| compound | space group | case | theory | result |
|---|---|---|---|---|
| orthorhombic PdBaCl4 | Pbcn | - | hybrid DFT (HSE06) | energy of formation -1.73 eV/atom |
| tetragonal Ni2Co5Mn | P4/mmm | - | PBEsol+DMFT | largest lasting moment of a d shell in the paramagnet 3.354 μB; largest instantaneous moment of a d shell 3.565 μB |
| stannite AZTS | - | point defect Nb_Sn, substitution level 1/4 | DFT (r2SCAN) | net spin moment of the cell 0.931 μB; largest spin moment on one atom 0.594 μB |
| triclinic SnZrGeSiO8 | P1 | - | DFT (PBEsol) | density 2.987 g/cm³; mean distance to the nearest neighbour 1.731 Å; lattice constant a 5.596 Å; lattice constant b 5.601 Å; lattice constant c 7.782 Å; mean distance from Sn to its 4 nearest neighbours 1.947 Å |